Simulation summary

| compound | symmetry | system | theory | remark | result |
|---|---|---|---|---|---|
| AlCo | Pm-3m | freestanding 0.66-nm-diameter nanowire oriented along the [110] direction, wire stoichiometry Al6Co6, 12 atoms in the 1D unit cell | r2SCAN on rescaled PBEsol geometries | this method missed its lab check on elements' work functions | work function 4.37 eV |
| NTi | Fm-3m | substrate-free layer, 1.1 nm thick, parallel to the (111) plane, 9-atomic-layer slab with two Ti-terminated surfaces | PBEsol on rescaled r2SCAN geometries | this method missed its lab check on elements' work functions | work function 4.58 eV |
| N adsorbed on clean Al(111), coverage 4.8 nm⁻² | - | simulation cell with a 0.83 nm² cross-section parallel to the surface | r2SCAN+rVV10 | a rebuilt layer, which a real surface needn't reach; this method missed its lab check on level shifts | work function Φ 4.08 eV; work-function difference, modified minus unmodified surface -0.10 eV |
| clean (110) facet of Mo | - | inhibitor layer of butylphosphonic acid (bound by BuPO3H2 → PC4H10O3* + ½ H2), 1.54 nm² supercell, coverage of 0.7 molecules/nm² | r2SCAN+rVV10 | - | work function Φ 4.01 eV |
| model Ru native oxide: disordered RuO2 overlayer on Ru(0001), 3.8 OH per nm² | - | inhibitor layer of acetylacetone (enol) (bound by Hacac + OH* → C5H7O2* + H2O), 1.57 nm² supercell, coverage of 0.6 molecules/nm² | r2SCAN+rVV10 | one patch of a glass that a learned potential made; sensitive to the site | work function Φ 4.72 eV |
| Ru | P63/mmc | substrate-free layer, 0.7 nm thick, parallel to the (10-10) plane, 6 atomic layers, Ru termination top and bottom, bulk-truncated d12 = 0.78 Å | r2SCAN | this method missed its lab check on elements' work functions; magnetic here, unlike the bulk, perhaps spuriously | work function 4.79 eV |
| (111) facet of NiSi, Ni/Si-terminated, with adsorbed PF3 | - | 1.16 nm² of surface per periodic cell | rev-vdW-DF2 | the surface itself rearranges; at best metastable in rev-vdW-DF2; a forced packing, past saturation | φ (coverage 6.0 nm⁻²) 5.48 eV; q_Bader per adsorbate (average, 6.0 nm⁻²) -0.17 e |
| AlTi | P4/mmm | substrate-free layer, 0.42 nm thick, parallel to the (110) plane, 3 atomic layers thick, Al-terminated on both sides, indices refer to the four-atom unit cell | RPBE on rescaled r2SCAN geometries | this method missed its lab check on elements' work functions | work function 4.27 eV |
| Os | P63/mmc | substrate-free layer, 1.9 nm thick, parallel to the (10-10) plane, 16 atomic layers, Os termination top and bottom, bulk-truncated d12 = 0.79 Å | PBEsol on rescaled r2SCAN geometries | this method missed its lab check on elements' work functions | work function 5.21 eV |
| (0001) facet of Ti5Si3, Si/Ti-terminated, with adsorbed CH | - | 1.44 nm² of surface per periodic cell | rev-vdW-DF2 | at best metastable in rev-vdW-DF2; the program warned about an electronic state | φ (coverage 10.4 nm⁻²) 3.89 eV; q_Bader per adsorbate (average, 10.4 nm⁻²) -1.54 e |
| CH3O/Rh(111) | - | 1.01 nm² of surface per periodic cell | rev-vdW-DF2 | at best metastable in rev-vdW-DF2 | φ (coverage 11.9 nm⁻²) 3.92 eV; q_Bader per adsorbate (average, 11.9 nm⁻²) -0.42 e |
| isolated Ca adatom on free-standing graphene containing a Stone-Wales defect | - | adsorption site, 72-atom periodic sheet | r2SCAN+rVV10 | - | work function on the side with the atom 3.22 eV |
| pseudomorphic Ni on Al(110) | - | 2 monolayers | r2SCAN+rVV10 | - | work function Φ 4.23 eV; shortest distance between the first layer and substrate Al atoms 2.33 Å; absolute value of the Hirshfeld-projected spin moment per atom, top layer 0.64 μB; surface-layer d-band centre with respect to the Fermi level -1.47 eV |
| CW | P-6m2 | freestanding 1.54-nm-diameter nanowire oriented along the [2-1-10] direction, wire stoichiometry W26C26, 52 atoms in the 1D unit cell | RPBE on rescaled r2SCAN geometries | this method missed its lab check on elements' work functions | work function 4.57 eV |
| an adlayer of SiH3 on Si-terminated CoSi2(111) | - | 1.12 nm² cell | rev-vdW-DF2 | - | φ (coverage 0.9 nm⁻²) 5.24 eV; q_Bader per adsorbate (average, 0.9 nm⁻²) 0.03 e; φ (coverage 1.8 nm⁻²) 5.29 eV; q_Bader per adsorbate (average, 1.8 nm⁻²) 0.04 e; φ (coverage 2.7 nm⁻²) 5.06 eV; q_Bader per adsorbate (average, 2.7 nm⁻²) -0.02 e |
| single Co atom on suspended pristine graphene, 2% biaxial tension applied | - | adsorption site, 72-atom periodic sheet | r2SCAN+rVV10 | - | work function on the side with the atom 4.13 eV |
| O adlayer on the mixed Al/Rh-terminated RhAl(110) surface | - | 1.01 nm² of surface per periodic cell | rev-vdW-DF2 | - | φ (coverage 1.0 nm⁻²) 5.09 eV; q_Bader per adsorbate (average, 1.0 nm⁻²) -1.49 e; φ (coverage 4.0 nm⁻²) 5.43 eV; q_Bader per adsorbate (average, 4.0 nm⁻²) -1.50 e; φ (coverage 5.9 nm⁻²) 5.78 eV; q_Bader per adsorbate (average, 5.9 nm⁻²) -1.47 e |
| one Mn atom on free-standing graphene with a divacancy rebuilt as three pentagons and three heptagons | - | where it lands, in a periodic sheet of 70 atoms | r2SCAN+rVV10 | - | work function on the side with the atom 4.58 eV |
| F adsorbed on clean W(110), coverage 1.2 nm⁻² | - | simulation cell with a 0.85 nm² cross-section parallel to the surface | RPBE//r2SCAN+rVV10 | r2SCAN+rVV10 missed its lab check on level shifts | work function Φ 4.70 eV; work-function difference, modified minus unmodified surface 0.06 eV |
| F adsorbed on clean Ir(111), coverage 1.3 nm⁻² | - | simulation cell with a 0.76 nm² cross-section parallel to the surface | RPBE//r2SCAN+rVV10 | r2SCAN+rVV10 missed its lab check on level shifts | work function Φ 5.79 eV; work-function difference, modified minus unmodified surface 0.43 eV |
| an adlayer of atomic H on Ni(111) | - | 0.85 nm² cell | rev-vdW-DF2 | - | φ (coverage 1.2 nm⁻²) 5.34 eV; q_Bader per adsorbate (average, 1.2 nm⁻²) -0.24 e; φ (coverage 4.7 nm⁻²) 5.38 eV; q_Bader per adsorbate (average, 4.7 nm⁻²) -0.23 e; φ (coverage 7.1 nm⁻²) 5.40 eV; q_Bader per adsorbate (average, 7.1 nm⁻²) -0.23 e |
| Br adsorbed on clean Cu(110), coverage 8.4 nm⁻² | - | simulation cell with a 0.72 nm² cross-section parallel to the surface | rev-vdW-DF2//r2SCAN+rVV10 | r2SCAN+rVV10 missed its lab check on level shifts | work function Φ 5.35 eV; work-function difference, modified minus unmodified surface 0.63 eV |
| a rearranged form of bare C54-TiSi2(001), after adsorbing 11.5 Cl per nm² | - | 1.57 nm² cell | RPBE//r2SCAN+rVV10 | a rebuilt layer, which a real surface needn't reach | work function Φ 5.23 eV; work-function difference, modified minus unmodified surface 0.93 eV |
| an adlayer of CH3 on Pt(111) | - | 1.29 nm² cell | rev-vdW-DF2 | - | φ (coverage 6.2 nm⁻²) 4.86 eV; q_Bader per adsorbate (average, 6.2 nm⁻²) -0.04 e; φ (coverage 7.8 nm⁻²) 4.75 eV; q_Bader per adsorbate (average, 7.8 nm⁻²) -0.05 e; φ (coverage 9.3 nm⁻²) 4.72 eV; q_Bader per adsorbate (average, 9.3 nm⁻²) -0.06 e |